Calculated properties

Formula; Functional; Energy relative to the initial configuration [eV]
Si: silicon with 1 C and 2 Si added, in charge state +2, structure 410031; PBEsol; -0.32